Simulation summary

1. hydroxylated monoclinic HfO₂(1̄11) surface (2.3 terminal OH/nm², 2.3 bridging OH/nm²), surface Hf atom (bonded to 6 O, and to N of the adsorbate; 1.6 Å below the adsorbate-free surface's top heavy atom) beside the adsorbed product of the step (O)2Hf(NMe2)2* + H2O → (O)2Hf(NMe2)(OH)* + HNMe2 (earlier: Hf(NMe2)4 binds at O-H and loses NMe2 as HNMe2, then the grafted group loses NMe2 as HNMe2 to another O-H), at a coverage of 0.76/nm²: r2SCAN on r2SCAN+rVV10 geometries (remark: the product may have lower forms) initial-state Bader charge of Hf (no core hole) 2.62 e, QTAIM charge of Hf in the presence of the core hole, including the hole's charge 2.73 e
2. surface reaction NH₃(ads) + F(ads) → NH₂(ads) + HF(ads) on Si-terminated IrSi(011) (lattice parameters b < a < c): RPBE//rev-vdW-DF2 (remark: no saddle was found on the path) activation energy along the proposed path, from separately adsorbed reactants 1.59 eV
3. gas-phase reaction AsH2(OEt) → AsH2(OH) + C2H4: transition-state theory on r2SCAN-D4//PBE0-D3(BJ) (remark: not checked against measurements) common logarithm of the unimolecular rate coefficient in the high-pressure limit (s⁻¹), 200 °C -12.6, common logarithm of the unimolecular rate coefficient in the high-pressure limit (s⁻¹), 300 °C -7.9, common logarithm of the unimolecular rate coefficient in the high-pressure limit (s⁻¹), 400 °C -4.6
4. C2H4 adsorbed on bare InP(110), coverage 0.68 per nm², intact: r2SCAN+rVV10 Bader charge on the adsorbate (net, positive for electron loss) 0.04 e, adsorption-induced vacuum level shift -0.33 eV
5. the reaction SiF3I* → SiF2I* + F* on Ru/Si-terminated CsCl-type RuSi(110): rev-vdW-DF2 (remark: not checked against measurements) ΔE of reaction with adsorbates at infinite separation -0.78 eV
6. the second transition state in the aqueous cleavage of the In-O bond of In(OH)2(H2O)-OSn(OH)3 (a cluster model of an oxide of In, Ga, Zn or Sn, such as IGZO or ITO) by F⁻, 3 further explicit waters, etchant at 1 mol/L, a path on which the metal first binds the new group; at this point: In-O breaks: ωB97M-V/SMD//B3LYP-D4 WBI of the In–O bond to the leaving group 0.07, IAO net charge q(In) of the central atom 1.61 e, IAO partial charge of the leaving oxygen atom -0.88 e
7. zinc blende SiC, strontium-on-silicon substitution, charge state +2, 2 unpaired electrons, free-carrier scattering neglected, defect concentration 1 × 10²⁰ cm⁻³: r2SCAN + T-matrix and Boltzmann transport (remark: this method missed its lab check on dopants that give free carriers; the defect's scattering is probably a little low; leaves out scattering by the defect's spin or reorientation; may not be converged in the phonon mesh) κ_lat at room temperature with the defect modeled as a pure force-constant perturbation 199 W/(m K)
8. the reaction C2H2* → 2 CH* on Al-terminated Al3Ti(110): optB88-vdW//rev-vdW-DF2 (remark: the same calculation in rev-vdW-DF2 missed its lab check) intrinsic activation energy of the surface step, from the adsorbed reactant 0.70 eV, transition-state energy relative to the gas-phase reactant -1.52 eV
9. atomic H adsorbed on bare monoclinic WO3(001), coverage 0.92 per nm²: r2SCAN+rVV10 (remark: the gap nearly closes, so it's sensitive to the cell and method) Bader charge on the adsorbate (net, positive for electron loss) 0.63 e, adsorption-induced vacuum level shift -0.02 eV, magnitude of the net Hirshfeld spin moment on the adsorbate 0.00 μ_B
10. lone Bi atom on free-standing graphene with a 4-vacancy cluster comprising one C site and its three adjacent sites: rev-vdW-DF2 on r2SCAN+rVV10 geometries (remark: the same calculation in r2SCAN+rVV10 missed its lab check) Eb at the lowest-energy site, relative to the free atom (positive = bound) 1.74 eV, transition-state energy for penetration relative to the free atom 0.97 eV, energy relative to an adatom on the pristine sheet at its deepest site -1.56 eV, energy of the penetration transition state referenced to the adatom on the pristine sheet 1.16 eV
11. clean Cu(111) surface, Hf atom (bonded to 4 F, and to 2 Cu of the surface) of intact adsorbed HfF4, at a coverage of 1.14/nm²: PBEsol ΔSCF on r2SCAN+rVV10 geometries (remark: its lab check passed, but had no case like this; its calibration, in a metal, may not carry over; less sure for a transition metal in a compound) Fermi-referenced Hf 4f7/2 XPS binding energy calibrated to a single measured peak 16.27 eV
12. β-Si₃N₄, iron in an interstitial position, N↑ − N↓ equivalent to 2 μB at q = 0 and 3 μB at q = -1, higher-lying local minimum at q = 0: HISS (remark: a lower electronic state was found; such values missed their lab check) classical (Franck-Condon) emission energy for radiative electron capture at charge 0 2.42 eV, vertical optical ionization energy, electron to the conduction band, initial charge state -1 4.44 eV, vertical PL energy, valence band hole captured by the defect at q = -1 2.18 eV, vertical valence-band-to-defect transition energy, initial charge 0 4.20 eV
13. breakup of the adsorbed acetylacetonate complex Al(CH₃CH(CH₂)CH₃)(acac) into the adsorbates Al(acac) and CH₃CH(CH₂)CH₃ on aluminum/scandium-terminated Al₃Sc(111), acac: acetylacetonate: rev-vdW-DF2 (remark: this method missed its lab check) intrinsic activation energy of the surface step, from the adsorbed reactant 1.12 eV
14. the aqueous cleavage of the Si-O bond of SiH2(OSiH3)-OSiH3 (a cluster model of hydrogen silsesquioxane) by F⁻, 3 further explicit waters, etchant at 1 mol/L, associative path: DLPNO-CCSD(T)/CBS//B3LYP-D4 plus ωB97M-V/SMD solvation (remark: this method missed its lab check; the change with temperature is unreliable; rough, as its top isn't a saddle) log10 of the reaction rate per bond in 1/s from the Eyring equation at 80 °C with 1 M etchant -6.9
15. Ge in Fd3̄m, ordered substitutional alloy with Si occupying 1/8 of the Ge sites, electrically neutral P4̄3m cell of Ge₇Si, shear loading along [112̄] on (111), fully relaxed apart from the imposed shear: r2SCAN Ge–Ge distance for the most elongated Ge–Ge neighbor pair under 33.2% shear strain 2.547 Å, Ge–Ge distance for the most elongated Ge–Ge neighbor pair under 35% shear strain 2.552 Å
16. (2×1)-reconstructed Si₀.₅Ge₀.₅(100) with each dimer atom capped by a single H: PBEsol ΔSCF on r2SCAN+rVV10 geometries (remark: one random arrangement of the alloy; a 3p hole stands in for the 3d one) BE(Ge 3d5/2) relative to E_vac for interior atoms ~4 Å beneath the surface (single-line experimental calibration) 33.69 eV
17. gas-phase dissociative electron attachment e⁻ + Ga(OiPr) → Ga⁻ + OiPr: PBE0-D3(BJ)//ωB97X-D3(BJ) (remark: not checked against measurements; an atom's spin-orbit lowering may be too small) Eth (thermochemical, 0 K) 3.65 eV
18. amorphous InZnO_x (In/Zn = 1/1), O atom (neighbours Zn at 1.91 Å (which has 3 O), Zn at 1.95 Å (4 O), In at 2.12 Å (6 O); 2.74 Å from the defect) at interstitial H (charge 0; as H on metal; nearest metals Zn at 1.6 Å, Zn at 1.9 Å, In at 2.4 Å, Zn at 3.1 Å and Zn at 3.2 Å): r2SCAN (remark: a learned potential made the glass; the structure isn't a minimum in HSE06; this form is never the stable one in HSE06) s-projected atomic spin population (PAW sphere) 0.003 electrons, spin-up minus spin-down p occupancy of the atom's PAW sphere 0.105 electrons
19. antiferrodistortive SrTiO₃, vacancy-vacancy pair (V_O–V_Ti), charge -1, spin 1/2, on the O site with 4 Sr and 2 Ti at a mean 2.49 Å, about C1 symmetry, nucleus: O with 2 Ti at 1.89 to 2.05 Å and 2 Sr at 2.73 Å, 5.04 Å from the atom with the most spin: r2SCAN on HSE06 geometries (remark: this charge is never the stable one; some of the distortion may be the host's own) eQV_zz/h at the ¹⁷O nucleus -0.95 MHz, spin-up minus spin-down electron count in the atom's Voronoi cell 0.026 electrons
20. abstraction reaction HfCl₄ + H → HfCl₃ + HCl in the gas phase: transition-state theory with Eckart tunneling on CCSD(T)//ωB97X-D3(BJ) (remark: not checked against measurements; strong spin-orbit coupling is left out; its basis overbinds saddles with such heavy atoms, so the barrier is probably too low) log10(k∞/cm³ molecule⁻¹ s⁻¹) at 100 °C -20.4, log10(k∞/cm³ molecule⁻¹ s⁻¹) at 200 °C -18.1, log10(k∞/cm³ molecule⁻¹ s⁻¹) at 300 °C -16.6, log10(k∞/cm³ molecule⁻¹ s⁻¹) at 400 °C -15.5
21. AlAs, zirconium-on-aluminum substitution: HSE06 (remark: this method missed its lab check on levels) 0–0 transition energy for hole capture starting from charge state 0 1.52 eV, reorganization energy for hole capture by the q = 0 defect 0.13 eV, average phonon energy for hole capture in charge state 0 43 meV, HR factor S, lower limit (h⁺ capture, charge state 0) 3.0, classical barrier for nonradiative hole capture in charge state 0 3.77 eV, photoluminescence peak energy for radiative recombination of a valence-band hole with the defect in charge state 0 1.39 eV
22. HfO₂ in the polar orthorhombic Pca2_1 structure with Zr replacing 25% of the cations, the dopants filling adjacent (001) cation planes of the polar phase in turn, stress-free Hf₂₄Zr₈O₆₄ supercell, uniform polarization switching through the Pbcm phase, oxygen passing through the cation planes: r2SCAN+rVV10 saddle-point volume per cation site 32.44 Å3, calculated bandgap energy (at the transition state) 4.78 eV
23. adsorbed Al(CH₃)Cl₂ on Al/Co-terminated CoAl(110): rev-vdW-DF2 (remark: this method missed its lab check; some starts fell apart, so it may be short-lived) adsorption energy, with more negative values meaning stronger binding -1.76 eV, formation energy referenced to solid Al and gas-phase CH₄, HCl and H₂ -3.30 eV
24. non-crystalline In–Ga–Zn oxide with [In]:[Ga]:[Zn] = 3:1:1, Zn atom (neighbours O at 1.93, 1.96, 2.02 and 2.12 Å; nearest metal Zn at 3.10 Å; 2.3 Å from the defect) at an O vacancy (charge +2; the missing O was bonded to 2 In and 2 Zn; nearest metals In at 2.0 Å, Zn at 2.3 Å, Zn at 2.3 Å, In at 3.0 Å and Zn at 3.4 Å): r2SCAN (remark: not checked against measurements; a learned potential made the glass; includes a lasting rearrangement of the glass; without the cell's charged background, about 0.2 eV higher per unit of positive charge; with the core hole its sign may differ) initial-state contribution to the Zn 1s binding energy shift from the average over Zn atoms in the defect-free film 0.69 eV, change in the atom's initial-state Zn 1s binding energy on introducing the defect 0.83 eV
25. amorphous InGaZnO₄, O atom (neighbours In at 2.07 Å (which has 6 O), In at 2.12 Å (6 O), In at 2.21 Å (6 O)), pristine, quenched model 6, 1 eV broadening, energies calibrated against the measured ZnO peak: r2SCAN with a full core hole (remark: such values missed their lab check; a learned potential made the glass) O K-edge absorption onset at a cross section of 0.25 Mb 531.27 eV, normalized first moment of the O K-edge XAS spectrum over 528–548 eV 537.88 eV, energy of the 1st of 2 peaks in the oxygen K-edge X-ray absorption spectrum 533.1 eV, energy of the 2nd of 2 peaks in the O K-edge XANES 537.2 eV
26. one adsorbed copper atom at a step with a triangular microfacet (B type) on the (0001) surface of cobalt: transition-state theory on r2SCAN+rVV10 with RPBE's prefactor (remark: this method missed its lab check on barriers; only a scale, as the barrier is under 3 kT) terrace hopping rate per path at 25 °C 2e+11 s⁻¹, terrace hopping rate per path at 100 °C 3.1e+11 s⁻¹, terrace hopping rate per path at 250 °C 4.9e+11 s⁻¹, terrace hopping rate per path at 400 °C 6.4e+11 s⁻¹
27. interstitial O₂ molecule in a-GaZnO with Ga:Zn = 1:2, referenced to O₂ gas with the Fermi level at the bottom of the conduction band, in the configuration beside a void that for defect charge 0 is triplet O₂, one oxygen atom bonded to no metal and the other to zinc at 2.48 Å: HSE06 (relaxed in HSE06) (remark: a learned potential made the glass; not checked against measurements, and a related check on crystals missed; without dispersion; one site in one model; includes a lasting rearrangement of the glass) energy required to form the defect in charge state 0 0.33 eV, energy required to form the defect in charge state -2 -1.12 eV
28. amorphous Y₂Si₂O₇: r2SCAN on r2SCAN+rVV10 cells (remark: a learned potential made the glass) static dielectric constant 10.99, electronic dielectric constant 3.09
29. MgO in Fm-3m, Cr on Mg's site, in its lowest form at each charge: DD-r2SCAN (remark: the supercell may bias an open shell's anisotropy; not checked against measurements) lowest (most negative or least positive) strain derivative of the formation energy among defect orientations, (001) biaxial tension, charge state +2, Fermi level at the valence band maximum -14 meV/%, (dE_f/dε_∥)_max over orientations, (001) biaxial strain, tension positive, q = +2, EF = E_VBM -4 meV/%, strain derivative of the defect formation energy for uniaxial stress along [110] (tensile strain positive), charge state +2, EF at the VBM, minimum over defect orientations -7 meV/%, upper limit over orientations of the formation energy vs. tensile strain slope, uniaxial stress along [110], charge +2, Fermi energy at the valence band edge -2 meV/%
30. gas-phase dissociative ionization e⁻ + IrMeF2 → IrF2⁺ + CH3 + 2 e⁻: r2SCAN-D4//ωB97X-D3(BJ) (remark: not checked against measurements) Eth (thermochemical, 0 K) 12.90 eV
31. sapphire (Al₂O₃), calcium-on-aluminum substitution, net spin moment: 3 μB for charge +2, 2 μB for charge +1: r2SCAN (remark: the spin is unsure; one charge would lose its carrier to a band; from an extrapolated curve; such values missed their lab check) lattice relaxation energy in charge state +2, starting from the relaxed structure of charge state +1 0.56 eV, Huang–Rhys factor in charge state +2, starting from the geometry of charge state +1 8.0
32. bare (110) surface of rutile TiO₂, etch step Br2(g) → Br (on 1 O) + Br (on 1 Ti) (Br2 breaking its Br-Br bond), 1.15 nm² surface cell: RPBE//r2SCAN+rVV10 (remark: not checked against measurements; sensitive to the slab's thickness) activation barrier relative to the adsorbed state 0.88 eV, transition-state energy relative to the separated reactants 1.14 eV, Eb,rev 0.51 eV, effective activation energy Ea,eff (largest uphill climb from any state to a later one) 1.14 eV